DFT results

formula  case  theory  remark  s-like net spin within the atom's PAW radius [electrons]
low-density non-crystalline InGaZnO4 (mass density 5.24 g/cm³)  H atom (neighbours Zn at 1.55 Å (which has 2 O); nearest O at 2.74 and 2.77 Å) at an O vacancy holding one H (charge 0; as H on metal; the missing O was bonded to 1 In, 1 Ga and 1 Zn; nearest metals Zn at 2.1 Å, Ga at 2.2 Å, In at 2.3 Å, Zn at 2.8 Å and In at 3.0 Å)  DFT-r2SCAN  a learned potential made the glass; this form is never the stable one in HSE06  0.016